Simulation summary

Compound & Space group & Case & Method & Remark & Result \\
\hline
Fe2ZnAl & I4/mmm & - & PBEsol+DMFT & - & largest lasting moment of a d shell in the paramagnet 1.679 μB; largest instantaneous moment of a d shell 2.204 μB \\
rhombohedral MgCdS2(11-20) slab & R3m & 4.1 Å film & HISS & - & ionization energy 7.30 eV \\
B1 SrO & - & substitutional arsenic impurity at the oxygen site (As(O)), 1 in 16 & PBEsol+SOC & - & largest spin moment on one atom 0.300 μB; largest orbital moment on one atom, in size 0.049 μB \\
Sr2AlGeAs & P21/m & - & PET-OMAD-S (machine-learned potential) & - & volume 28.7 Å³ per atom \\
orthorhombic TiGeTe4 & Cmc21 & - & TASK & - & calculated widest gap near the Fermi level 0.583 eV; calculated gap between filled and empty levels 0.583 eV \\
TiWRu3Co3 & P4mm & Mo substituting for Ti, 1 in 4 & HSE06 & - & density of states within about 0.4 eV of the Fermi level 0.566 states/eV per atom \\
orthorhombic CaPdNiAl5 & Imm2 & neutral vacant calcium site (Vac(Ca)), 32-atom cell, from the pure elements & r²SCAN & - & formation energy 3.62 eV \\
rhombohedral Ca5Y3S8 & R-3m & - & TM & - & density of states within about 0.4 eV of the Fermi level 0.272 states/eV per atom \\
scheelite-type BaWO4 & I41/a & substitutional indium impurity at the tungsten site (In(W)), 1 in 8 & optB86b-vdW & - & net spin moment of the cell 2.995 μB; largest spin moment on one atom 0.520 μB \\
monoclinic Sc2Ga2GeO8 & C2/m & neutral vacant scandium site (Vac(Sc)), 26-atom cell, from the pure elements & MACE-MPA-0 (machine-learned potential) & - & formation energy 12.08 eV \\
orthorhombic NbWSe4 & Pmma & - & r2SCAN+D3(BJ) & - & volume 21.2 Å³ per atom \\
NaCl-type InTe & - & substitutional antimony impurity at the indium site (Sb(In)), 12.5% Sb & AM05 & doubtful: the k-mesh, or the interpolation on it, may be too coarse & density of states within about 0.4 eV of the Fermi level 0.453 states/eV per atom \\
orthorhombic Ga2PSb & Pmn21 & - & r²SCAN & - & shear modulus (Hill average) 42.88 GPa; Young's modulus (Hill average) 105.9 GPa; Poisson's ratio (Hill average) 0.235; Vickers hardness (empirical estimate) 6.476 GPa; longitudinal speed of sound in a polycrystal 4.971 km/s; transverse speed of sound in a polycrystal 2.926 km/s \\
monoclinic Rh4Co(100) slab & C2/m & 11.4 Å film & PBEsol & - & work function 4.97 eV \\
monoclinic Ti2Mo6Al & C2/m & - & v2-sregTM & - & calculated band gap 0.00 eV \\
Cr2B & - & (010) film, about 7 Å thick, with Fe for the outermost Cr & PBEsol & - & work function 4.39 eV \\